Computed values

CH$_3$N(CH$_3$)CH$_2$C(CH$_3$)O on Al-terminated Ni$_2$Al$_3$(10$\bar{1}$1) by detailed balance with unit sticking on rev-vdW-DF2 (remark: this method missed its lab check on binding energies) => log10 of the desorption rate constant in s⁻¹ (200 °C) -12.5, log10 of the desorption rate constant in s⁻¹ (300 °C) -6.8, log10 of the desorption rate constant in s⁻¹ (400 °C) -2.8
AlH$_2$(acetylacetonate) adsorbed on Al-terminated NiAl(100), acac: acetylacetonate by detailed balance with unit sticking on r2SCAN+rVV10//rev-vdW-DF2 (remark: the same calculation in rev-vdW-DF2 missed its lab check on binding energies; a bond is so stretched that an adsorbate may be little more than its pieces) => log10 of the desorption rate constant in s⁻¹ (200 °C) -22.7, log10 of the desorption rate constant in s⁻¹ (300 °C) -15.3, log10 of the desorption rate constant in s⁻¹ (400 °C) -10.1